DFT results

When Mg2SSe (P3m1) (+1% uniaxial strain along [0001]) is calculated with GGA-PBEsol, the volume per atom is 24.4 A^3/atom.

We ran WC on Al3Ni (R-3m) (+1.5% uniaxial strain along [0001], other dimensions held) and found that its electronic DOS in a window of about ±0.2 eV centered on the Fermi energy is 0.339 states/eV per atom and its mean Fermi velocity ⟨v_F⟩ is 6.593 10⁵ m/s.

We ran r²SCAN on Be5Sc (P6/mmm) (-0.5% biaxial strain in the (0001) plane) and found that its electronic DOS in a window of about ±0.2 eV centered on the Fermi energy is 0.259 states/eV per atom, its strain energy is 0.508 meV per atom and its direction-averaged in-plane stress σ_ip (positive for tension) is -1.373 GPa.

We ran MACE-MPA-0 (machine-learned potential) on CuZnF3 (Cmcm) (at 16 GPa) and found that its volume per atom is 10.2 A^3/atom.

We ran rSCAN on ScInAl2N4 (P3m1) (-0.75% biaxial strain in the (11-20) plane) and found that its m_e* is 0.31 m₀.

We ran GGA-PBEsol on Al3AsPSb (Cm) (+3% biaxial strain in the (001) plane) and found that its unit-cell parameter a is 13.93 Å, its lattice parameter b is 4.202 Å, its c lattice constant is 5.627 Å, its ρ_calc is 3.448 g/cm3, its average nearest-neighbor distance is 2.461 Å and its distance from arsenic to the closest atom in its first coordination shell is 2.470 Å.

When MgZnO2 (R-3m) (+1.5% biaxial strain in the (0001) plane) is calculated with GGA-PBEsol, the m_e* is 0.25 m₀.

When Ge5SiSn4 (Imm2) is calculated with GGA-PBE, the formation energy per atom is 0.07 eV atom⁻¹.

When Ge3PbSi2 (C222) is calculated with GGA-PBE, the volume per atom is 25.1 A^3/atom.

When Ba2O6SbTa (P4/mmm) is calculated with GGA-PBEsol, the electronic DOS in a window of about ±0.2 eV centered on the Fermi energy is 0.117 states/eV per atom.

When Zn2SSe (P-4m2) (+0.8% biaxial strain in the (110) plane) is calculated with revPBE+D3, the calculated direct band gap is 1.934 eV.

We ran LDA on HfO8Si3 (R3m) and found that its formation energy per atom is -3.20 eV atom⁻¹.